First-principles data

A surface N atom (bonded to 2 Si, and to Si of the adsorbate; 0.2 Å below the adsorbate-free surface's top heavy atom) beside reacted SiH2Cl2 (split into ClH2Si (on N and Si) and Cl (on Si)) on bare β-Si3N4(0001) (coverage 0.67 per nm²) was studied in r2SCAN on r2SCAN+rVV10 geometries (remark: the surface is metastable, as it has a lower form; other products may be lower), where its ground-state Bader charge of N equals -2.30 e and its N Bader charge (core-hole state, incl. hole charge) equals -1.73 e. An N atom (in C10H28N5Ta; bonded to 2 C and Ta; N-C 1.45 to 1.46 Å, N-Ta 2.01 Å; one of 3 alike) of reacted Ta(NMe2)5 (split into C10H28N5Ta (on Ir and O) and 2 × H (on Ir)) on Ir(111) with a quarter monolayer of O adsorbed at fcc hollows in a (2×2) pattern (adsorbed at a surface density of 0.98 × 10¹⁴ per cm²) was studied in r2SCAN on r2SCAN+rVV10 geometries (remark: other products may be lower), where its ground-state Bader charge of N equals -1.23 e, its N Bader charge (core-hole state, incl. hole charge) equals -1.18 e and its Bader electron gain ΔN of the adsorbate in response to core ionization (overestimates the transferred charge) equals 0.57. Within r2SCAN on r2SCAN+rVV10 geometries, an N atom (in C10H31N5Ta; bonded to 2 C and Ta; one of 4 alike) of reacted Ta(NMe2)5 (turned into C10H31N5Ta (with H from the slab, on O)) on OH-terminated amorphous Al2O3 (7.2 OH nm⁻²) (adsorbed at a surface density of 0.45 × 10¹⁴ per cm²) (remark: one small patch, and a learned potential made the glass; the surface is metastable, as it has a lower form; other products may be lower) is found to have a ground-state Bader charge of N of -1.29 e, a N Bader charge (core-hole state, incl. hole charge) of -1.19 e, a Bader electron gain ΔN of the adsorbate in response to core ionization (overestimates the transferred charge) of 0.08 and a peak-to-peak variation of the initial-state nitrogen 1s shift among like atoms of 0.38 eV. A surface N atom (bonded to 4 Al; 0.1 Å below the adsorbate-free surface's top heavy atom) beside reacted SF6 (split into F3S (on N) and 3 × F (on Al)) on pristine AlN(10-10) (adsorbed at a surface density of 1.08 × 10¹⁴ per cm²) was studied in r2SCAN on r2SCAN+rVV10 geometries (remark: other products may be lower), where its ground-state Bader charge of N equals -2.39 e and its N Bader charge (core-hole state, incl. hole charge) equals -1.75 e. A surface N atom (bonded to 3 Ga, and to C of the adsorbate; 0.1 Å above the adsorbate-free surface's top heavy atom) beside reacted InMe3 (split into CH3In (on Ga and N), CH3 (on N) and CH3 (on Ga)) on pristine GaN(10-10) (adsorbed at a surface density of 1.01 × 10¹⁴ per cm²) was studied in r2SCAN on r2SCAN+rVV10 geometries (remark: other products may be lower), where its ground-state Bader charge of N equals -1.40 e and its N Bader charge (core-hole state, incl. hole charge) equals -1.25 e. An N atom (in N2, which has no bond to the surface; bonded to N; one of 2 alike) of reacted N2O (split into N2 (with no bond to the surface) and O (on Si)) on (100)-oriented Si0.5Ge0.5 in the 2×1 dimer reconstruction with one chemisorbed H at every dimer atom (adsorbed at a surface density of 0.82 × 10¹⁴ per cm²) was studied in r2SCAN on r2SCAN+rVV10 geometries (remark: one random arrangement of the alloy; other products may be lower), where its ground-state Bader charge of N equals 0.10 e. Within DFT (r2SCAN), the N_{i} defect in W (space group Im-3m) (energetically preferred site, N with 6 neighboring W) is found to have a N Bader charge of -1.61 e and a Bader atomic volume of nitrogen of 8.3 Å^3. Within DFT (r2SCAN), the (Al_{Si} + V_{N}) complex in sinoite (Si2N2O) (defect charge of 0) is found to have an average Bader charge of 2 N atoms 3.7 Å from the defect center of -2.29 e.